Task: estimate the r2SCAN+rVV10 result for Be substituting for Al (next to 2 As and 2 P) in InAl3P2As2 (P-4m2) (1 in 12) (remark: doubtful).
Answer: net spin magnetic moment per cell 0.398 μB and maximum local spin moment 0.053 μB

Task: estimate the HSE06 result for a (100) slab of Ge1 Sn1 (P2₁, monoclinic) (H-terminated 12.6 Å slab).
Answer: calculated smallest direct gap 1.085 eV and γ (relative to bulk and molecular H₂) 0.439 J/m^2

Q: What does r2SCAN+SOC give for Pb substituting for As in a sheet of SnAsTe3 (1 in 7) (remark: doubtful: the cells may differ in a second way, such as a distortion that only some of them made, so their differences needn't come from the stated change)?
A: The near-Fermi-level density of states (DOS, window half-width ≈ 0.4 eV) is 0.411 states/eV per atom.

Task: estimate the SOGGA11 result for Cd incorporated on the Zn sublattice (Cd_Zn) (site 1 of 5) in Ir1 Zn15 (P6̄m2, hexagonal) (substitution level 1/45) (remark: doubtful: it includes the strain energy of another functional's geometry).
Answer: substitution energy 0.33 eV

Task: estimate the r2SCAN+SOC result for the (0001) surface of In2Se (P63/mmc) (22.5 Å film).
Answer: surface energy per unit area 0.20 J/m^2

Task: estimate the r²SCAN result for In substituting for Ge (site 2 of 2) in Zn3Ga2Ge3N8 (Cmm2) (1 in 6).
Answer: cell parameter a 6.364 Å, b-axis lattice constant 6.410 Å, unit cell dimension c 9.243 Å, average distance from the impurity site to the 4 nearest atoms 2.110 Å and volume change per atom 1.936 %

Q: What does MS0 give for a (100) slab of Cd1 Mg1 Te5 Zn3 (Imm2, orthorhombic) (film thickness 6.6 Å)?
A: The CBM depth below vacuum is 3.46 eV.

Task: estimate the r²SCAN result for Mo1 Se4 V1 (Pm, monoclinic).
Answer: calculated band gap 0.00 eV

Q: What does r²SCAN give for Al6 Nb3 Pt6 Ti1 (Pmm2, orthorhombic)?
A: The aggregate shear-wave velocity VS is 2.672 km s⁻¹ and the Debye temperature derived from elastic moduli is 356.3 K.

Q: What does HSE12s give for a (101̄0) slab of La3 S1 Te2 (P3̄m1, trigonal) (film thickness 11.2 Å) (remark: doubtful: it includes the strain energy of another functional's geometry)?
A: The surface energy per unit area is 0.96 J/m^2.

Task: estimate the HSE06 result for a neutral C interstitial in MoPt2SiGe2 (Pmc21) (24-atom cell, from the pure elements) (remark: doubtful: it includes the strain energy of another functional's geometry).
Answer: E_f 2.51 eV

Q: What does HSE06 give for a (0001) slab of Ac1 At3 (P6₃/m, hexagonal) (film thickness 9.8 Å)?
A: The calculated smallest direct gap is 3.462 eV.

Q: What does HSE06+D3 give for Cl2 Pt1 S2 (C2/m, monoclinic)?
A: The calculated smallest direct gap is 1.405 eV.

Task: estimate the LDA result for the (101) surface of Ta3NbMn2 (P4/mmm) (11.7 Å film) (remark: doubtful: it includes the strain energy of another functional's geometry).
Answer: surface energy per unit area 3.49 J/m^2

Task: estimate the GGA-PBEsol result for neutral H at an interstitial site (Hᵢ) in Cu3 Ta1 Zn2 (P4/mmm, tetragonal) (pure-element reservoirs, 24-atom supercell) (remark: doubtful).
Answer: E_f -0.22 eV

Task: estimate the GGA-PBEsol result for Mo1 Nb6 (C2/m, monoclinic).
Answer: incompressibility 193 GPa

Task: estimate the r²SCAN result for Ta incorporated on the vanadium sublattice (Ta_V) in K2NiF4-type Sr₂VO₄ (substitution level 1/5) (remark: doubtful: the average over energy may be far from the value at the Fermi level itself, and can even change the other way).
Answer: near-Fermi-level density of states (DOS, window half-width ≈ 0.4 eV) 0.146 states/eV per atom

Task: estimate the r²SCAN result for Fe2Rh6B (Fm-3m) (remark: without LO-TO splitting).
Answer: highest Γ-point phonon frequency 657 cm⁻¹

Q: What does r²SCAN give for vanadium incorporated on the Sc sublattice (next to 4 As and 2 Se) in As2 Sc5 Se2 (Cmce, orthorhombic) (substitution level 1/20)?
A: The substitution energy is 1.35 eV.

Task: estimate the SevenNet-0 (machine-learned potential) result for a (100) slab of Ba1 C2 Mn2 (I4/mmm, tetragonal) (film thickness 8.9 Å).
Answer: surface energy per unit area 1.08 J/m^2

Q: What does GGA-PBEsol give for Li incorporated on the Ag sublattice (Li_Ag) in Ag1 Ga2 Pt1 Sr1 (Cmme, orthorhombic) (substitution level 1/6)?
A: The substitution energy is 0.07 eV.

Task: estimate the GGA-PBEsol result for Ba1 Bi1 Li1 S1 Se2 (Cmcm, orthorhombic).
Answer: mean atomic volume 25.4 Å³/atom

Q: What does LAK give for a neutral Y vacancy (V_Y) in Mg2 Si2 Y1 (P4/mmm, tetragonal) (30 atoms per supercell)?
A: The near-Fermi-level density of states (DOS, window half-width ≈ 0.4 eV) is 0.277 states/eV per atom.

Task: estimate the GGA-PBEsol result for Y incorporated on the Pd sublattice (Y_Pd) in In3 Pd2 (P3̄m1, trigonal) (with 16.7% yttrium).
Answer: near-Fermi-level density of states (DOS, window half-width ≈ 0.4 eV) 0.407 states/eV per atom